Simulation summary

Calculations on rhombohedral AgZn3Ba2 [R-3m] with DFT (PBEsol) (remark: without LO-TO splitting) yield a top zone-centre optical mode of 115 cm^-1.

Calculations on triclinic AlPO3Se [P1] with DFT (PBEsol) (remark: without LO-TO splitting) yield a top zone-centre optical mode of 1052 cm^-1.